Calculations on Ir2PtCu2Al3 in Cmm2 with vdW-DF3-opt2 yield a formation energy of -0.50 eV per atom.

With r2SCAN, we obtain for Hf₄AgCu in P4/mmm a formation energy of -0.13 eV per atom.